DFT results

BAs [P63/mmc], -3% biaxial strain in the (0001) plane by rev-vdW-DF2 => lowest optical phonon at the zone centre (negative if imaginary) -60.85 cm⁻¹
MgCd2ZnO4 [Amm2], -3.6% biaxial strain in the (001) plane by PBEsol => volume 13.6 Å³ per atom
Bi3PO7 [P-1] by PBE => computed smallest direct gap 2.264 eV
HfZr2SnS8 [C2/m], on the lattice of HfTi2SnS8 by PBE => mean distance to the nearest neighbour 2.543 Å, mean distance from the Zr site to its 6 nearest neighbours 2.550 Å
ordered Hg0.5Zn0.5SnO3 [R3] by PBEsol => mean electron mass 0.12 electron masses
BAl2P2As [Imm2] by PBE => energy of formation -0.36 eV per atom
IrRh [P4/mmm] by PET-OMAD-S (machine-learned potential) => lowest optical phonon at the zone centre (negative if imaginary) 177.7 cm⁻¹
MoNi [R-3m] by PBEsol => energy of formation 0.20 eV per atom
TiHfSi [P6_3/mmc], +2.4% (0001) biaxial strain by r2SCAN (remark: doubtful) => density of states within about 0.2 eV of the Fermi level 0.313 states/eV per atom
Li2TiTeO6 [Pmm2] by PBE => energy of formation -1.82 eV per atom
SnSi2O6 [C2], +2.4% biaxial strain in the (100) plane by SCAN => mean electron mass 0.58 electron masses
SnGeSi4 [P3m1], uniaxial strain ε = +0.75% along [1-100] by PBE => computed band gap 0.15 eV
Mn5FeSn2 [Amm2], at 15 GPa by PBEsol (remark: doubtful) => density of states within about 0.2 eV of the Fermi level 0.751 states/eV per atom, spin polarisation near the Fermi level 31.69 %
PtNi3GeSi3 [Pm], uniaxially strained by +3% along [001], zero transverse strain by PBE => density of states within about 0.2 eV of the Fermi level 0.370 states/eV per atom, energy relative to the unstrained cell 7.591 meV/atom, uniaxial stress, positive in tension 5.712 GPa
ZrSi2N4 [P2_1/m] by HSE06@PBE => computed band gap 3.26 eV
Sc3TlN [Pm-3m] by PBE => density of states at the Fermi level 0.478 states/eV per atom, shear modulus (Hill average) 78.63 GPa, Young's modulus (Hill average) 188.6 GPa, elastic constant C11 206.9 GPa, elastic constant C12 53.37 GPa, elastic constant C44 79.90 GPa